First-principles data

Calculations on Mo((CH3)3CN)2(N(CH3)2)2 adsorbed on Mo(321) precovered with 7.8 H per nm² (1.67 nm² cell) with rev-vdW-DF2 (remark: this method missed its lab check on clean surfaces; an adsorbed state may be short-lived) yield a change in adsorption energy from the clean surface (positive if weaker) of 0.49 eV. Calculations on interfacial diffusion of O along the Ti-terminated Ir(111)–TiN(111) coincidence boundary (matched at 16:13 surface cells, rotated by 13.9°, TiN strained by 0.8% and 0.8%) with RPBE (remark: the same calculation in r2SCAN missed its lab check; an idealized interface; metastable, as the host can rebuild around the defect) yield an energy of the substitutional O above the most stable state of O there of 0.37 eV. With r2SCAN on HSE06 geometries, we obtain for the O_{P}-N_{P} complex in zinc blende indium(III) phosphide (space group No. 216) (charge 0, spin 1/2, about Cs symmetry, nucleus: In with 1 N at 2.23 Å and 3 P at 2.58 to 2.59 Å, 3.72 Å from the atom with the most spin) (remark: the isotropic part lacks core polarization; in a test radical the isotropic part was over 25% off the all-electron value) an isotropic ¹¹⁵In hyperfine coupling a of 188 MHz and an axial ¹¹⁵In hyperfine coupling b (A∥ = a + 2b) of 8.19 MHz. With PBEsol on rescaled r2SCAN geometries, we obtain for (101̄0) cleavage with Li occupying interstitial sites on the fracture plane in hexagonal gallium(III) nitride (space group No. 186) (wurtzite structure, 1.51 Li per nm² or 1 per 4 primitive cells of the plane, neutral cell, cut between atomic planes 1.84 Å apart, with Ga and N outermost on both sides) (remark: not checked against measurements; may be of another magnetic state) a change in the rigid work of separation per Li atom (from the pure crystal's) of -2.16 eV, a peak traction (in rigid separation, estimated at r2SCAN's peak opening) of 32.4 GPa and a relative change in the peak traction (from the pure crystal's, estimated at r2SCAN's peak opening) of -10.0 %. With harmonic transition-state theory on optB88-vdW//rev-vdW-DF2, we obtain for breakdown of SiF₂CH₃ already adsorbed on Co/Si-terminated CoSi₂(110) into CH₃* and SiF₂* (remark: the same calculation in rev-vdW-DF2 missed its lab check on barriers) a log10 of the forward rate constant in s⁻¹ (200 °C) of 2.7, a log10 of the forward rate constant in s⁻¹ (300 °C) of 4.4, a log10 of the forward rate constant in s⁻¹ (400 °C) of 5.5 and a log10 of the backward rate constant in s⁻¹ (300 °C, per site at unit coverages) of 7.0. With r2SCAN on r2SCAN+rVV10 geometries, we obtain for the 6-cation-layer CeO₂(100) slab (fluorite, Fm-3m) in vacuum (with 1 HCl taken up on each face per 29 Å² cell) (remark: not checked against measurements; sensitive to the arrangement of H) a magnitude of the difference between its faces' vacuum levels of 0.00 eV. With RPBE on r2SCAN geometries, we obtain for V_{Ru}⁰ in cubic ruthenium monosilicide (space group No. 221) (rich limits set by the pure elements or spontaneous vacancies, ignoring other compounds) (remark: not checked against measurements) a formation energy (Ru-rich) of 1.13 eV and a formation energy (Si-rich) of 0.66 eV. Calculations on one Bi adatom on a θ-TaN(0001) slab whose next N layer is wholly NH with transition-state theory on RPBE (remark: the same calculation in r2SCAN+rVV10 missed its lab check on barriers; it may desorb before it hops; it has partly or wholly broken a bond of the surface; an idealized termination; the prefactor is assumed, and may be tenfold off) yield a rate per path of hopping in the easiest direction (25 °C) of 3.6e-08 s⁻¹, a rate per path of hopping in the easiest direction (100 °C) of 0.00053 s⁻¹, a rate per path of hopping in the easiest direction (250 °C) of 32 s⁻¹ and a rate per path of hopping in the easiest direction (400 °C) of 15000 s⁻¹. Calculations on Gd_{B} in cubic boron arsenide with HSE (remark: this charge state isn't settled) yield a distance from the Gd atom to its nearest neighbour, As (charge +2) of 2.49 Å, a displacement of the Gd atom from the lattice site (charge +2) of 0.94 Å, a distance from the Gd atom to its nearest neighbour, As (charge +1) of 2.53 Å, a displacement of the Gd atom from the lattice site (charge +1) of 0.90 Å, a distance from the Gd atom to its nearest neighbour, As (charge 0) of 2.47 Å and a displacement of the Gd atom from the lattice site (charge 0) of 1.02 Å. Calculations on a C atom (in C4FeO4; bonded to O and Fe; C-O 1.15 Å, C-Fe 1.79 Å; one of 2 alike) of the adsorbed product of the step Fe(CO)5 → Fe(CO)4* + CO on hydroxylated α-Al₂O₃(0001) surface with 15.3 bridging OH groups per nm² (coverage 0.73 per nm²) with PBEsol ΔSCF on r2SCAN+rVV10 geometries (remark: not checked against measurements; the product may have lower forms; less sure, as electrons probably drifted into a level that the hole pulls down) yield a core-level C 1s binding-energy shift (relative to C bonded to O and Fe in gaseous Fe(CO)5, a mean over 5 such atoms) of -2.20 eV. With transition-state theory with Eckart tunneling on PW6B95-D3(BJ)//ωB97X-D3(BJ), we obtain for the gas-phase protolysis YCp3 + HCOOH → Y(HCOO)Cp2 + CpH (remark: the same calculation in ωB97M-V missed its lab check on rates; overstated, as the saddle lies below the reactants) a log10 of the rate constant in cm³ molecule⁻¹ s⁻¹ (100 °C, high-pressure limit) of -11.5, a log10 of the rate constant in cm³ molecule⁻¹ s⁻¹ (200 °C, high-pressure limit) of -12.1, a log10 of the rate constant in cm³ molecule⁻¹ s⁻¹ (300 °C, high-pressure limit) of -12.4 and a log10 of the rate constant in cm³ molecule⁻¹ s⁻¹ (400 °C, high-pressure limit) of -12.7. Calculations on the band of the rock of CH3 bonded to Si (mixed with the antisymmetric Si-C stretch of CH3 bonded to Si; the 3rd highest in wavenumber of 3 such; 2 modes per cell) at the reacting site after the step O-H* + SiMe3(NMe2) → O-SiMe3* + HNMe2 on α-cristobalite SiO₂(101) with 2.4 trimethylsilyl-capped oxygen atoms and 2.4 OH groups per nm² (1.6 nm² cell) with r2SCAN+rVV10 (remark: one of several forms of this termination; the product may have lower forms; less sure, as it couples to atoms that were held) yield a share of the named motion in the band of 60 %. Calculations on the band of the antisymmetric Si-C stretch of CH3 bonded to Si (mixed with the rock of CH3 bonded to Si; one mode per cell) at the reacting site after the step SiMe3(NMe2) → SiMe3* + NMe2* on Ga₂O₃(010) (β phase, clean surface) (1.4 nm² cell) with GGA-PBEsol (remark: not checked against measurements; the product may have lower forms; rough, from few k-points) yield an infrared intensity (per cell, summed over both in-plane directions) of 1.5 km/mol. With r2SCAN+rVV10//rev-vdW-DF2, we obtain for CpRu(CO)2(C2H5)(ads) → CpRu(CO)2(CHCH3)(ads) + H(ads) on Ru(101̄5) at a CO precoverage of 8.9 nm⁻² (1.69 nm² cell) (remark: the same calculation in rev-vdW-DF2 missed its lab check on clean surfaces' barriers; any barrier to entering the layer is left out; the top lies below the separated reactants or products) an energy of the transition state relative to the gas-phase reactant of -3.02 eV. With r2SCAN ΔSCF on HSE06 geometries, we obtain for a C atom (bonded to 1 H at 1.09 Å and 3 Si at 1.86 to 1.90 Å; bonded to the added H; 2.2 Å into the 4H-SiC from the interface) at a Si vacancy with added 2 H (charge 0; 2.1 Å into the 4H-SiC from the interface) in a stack of SiO₂ on a 4H-SiC(112̄0) substrate (remark: atoms' shifts narrowly missed their lab check; one small model of the interface) a core-level C 1s binding-energy shift (relative to the mean line inside the 4H-SiC without the defect) of 0.09 eV. Calculations on the loss of one Cl atom from adsorbed SiHCl₂ to the Rh(100) surface, leaving SiHCl* and Cl* with RPBE//rev-vdW-DF2 (remark: not checked against measurements) yield a reaction energy (each species adsorbed separately) of -0.65 eV.